First-principles data

CsPdBr3 (space group C2/m, monoclinic) ((100) plane strained biaxially by +1.5%) was studied in MVS, where its calculated energy gap equals 1.36 eV.